formula  space group  system  method  remark  result  observed
HfCo2NiSi5  #156  neutral nitrogen at an interstitial site (N_i), 36-atom supercell, referenced to the pure elements  optB86b-vdW  doubtful: it includes the strain energy of another functional's geometry  E_form -1.38 eV  -
orthorhombic CaTiO3  Pnma  Bi substituting for Ca, 12.5% Bi  hybrid DFT (HSE06)  doubtful: the moment doesn't fit the electron count, so bands are partly filled on this k-mesh  calculated maximum gap around the Fermi energy 3.307 eV; calculated occupied-unoccupied gap 0.000 eV; net magnetic moment of the simulation cell (spin only) 0.500 μB; maximum site-projected spin moment 0.071 μB  undoped CaTiO3 (orthorhombic, Pnma): band gap 3.6 eV
BaAu2Sn  #166  copper dopant on a gold site (Cu_Au), 1-in-16 replacement  DFT-PBEsol  -  electronic density of states near the Fermi level (within about 0.4 eV) 0.453 states/eV per atom  -
K4BeP2  R-3m  (11-20) surface, 13.8 Å film  DFT (r2SCAN)  -  VBM depth below vacuum 2.73 eV  -
Ta4SnC2P  P-6m2  -  vdW-DF2  -  electronic density of states near the Fermi level (within about 0.2 eV) 0.393 states/eV per atom  -
AcPtI  -  bromine dopant on an iodine site (Br_I) in a sheet, Br doping level: 5.56%  hybrid DFT (HSE06)  -  average of the 3 shortest interatomic distances from the doping site 3.224 Å  -
wurtzite ZnSe  #186  tungsten dopant on a zinc site (W_Zn), 1-in-18 replacement  mBJ  -  calculated occupied-unoccupied gap 0.000 eV  -
CaPtGe  P31m  neutral Ca-on-Pt antisite (next to 6 Ca and 3 Ge), 27-atom cell, from the pure elements  DFT-PBEsol  -  E_form 2.95 eV  -
(001)-oriented Pb8Te surface  #139  film thickness 10.0 Å  hybrid DFT (HSE06)  -  vacuum work function 3.84 eV  -
(010)-oriented CsAsH surface  #12  film thickness 11.3 Å  DFT (r2SCAN)  -  VBM depth below vacuum 2.09 eV  -
WRh3Al2  -  (101) film, thickness ≈ 11 Å, indexed as {301} in the underlying tetragonal cell, Ga substituted for the outermost Al  DFT (r2SCAN)  -  vacuum work function 4.07 eV  -
(11-20)-oriented RbAlSbH surface  #160  film thickness 4.4 Å  hybrid DFT (HSE06)  -  calculated band-gap energy 2.31 eV  -